monoclinic Rb2Al2BiAsH2 (Pm), uniaxial strain ∥ [010]: -2.4%
functional: DFT-PBEsol
energy relative to the unstrained cell: 2.589 meV/atom
uniaxial stress, positive in tension: -1.335 GPa

C$_{2}$H$_{6}$N$_{10}$O$_{2}$ (P-1)
functional: r²SCAN+D4
remark: doubtful
hole mass (harmonic mean over directions): 4.386 m_e